Computed values

As measured, Mg2GeO4 (spinel, Fd-3m) has an optical gap of 5.1 eV (film, spectroscopic ellipsometry).
Task: estimate the HSE06 result for spinel magnesium orthogermanate (at 10 GPa).
Answer: calculated VBM–CBM gap 5.70 eV

Task: estimate the r2SCAN+D3(BJ) result for Sb2AsS2 [C2/m] (+4.5% biaxial strain in the (100) plane).
Answer: calculated VBM–CBM gap 0.63 eV